Within r²SCAN on r²SCAN+rVV10 geometries, a surface O atom (bonded to O and 2 Hf; 1.5 Å below the adsorbate-free surface's top heavy atom; one of 2 alike) beside reacted XeF2 (split into Xe (on Hf) and 2 × F (on Hf)) on pristine monoclinic HfO₂(1̄11) (areal coverage of 0.76 per square nanometer) (remark: other products may be lower; less sure, as electrons probably drifted into a level that the hole pulls down) is found to have a Bader charge on O in the core-hole state, including the charge of the hole of -0.41 e.
A surface O atom (bonded to H and Si, and to B of the adsorbate; donating an H bond to O; 0.1 Å below the adsorbate-free surface's top heavy atom) beside intact adsorbed BBr3 on α-cristobalite SiO₂(101) slab with single (Q3) silanols at a coverage of 4.9 nm⁻² (areal coverage of 0.61 per square nanometer) was studied in r²SCAN on r²SCAN+rVV10 geometries, where its Bader charge on O in the ground state equals -1.57 e and its Bader charge on O in the core-hole state, including the charge of the hole equals -1.02 e.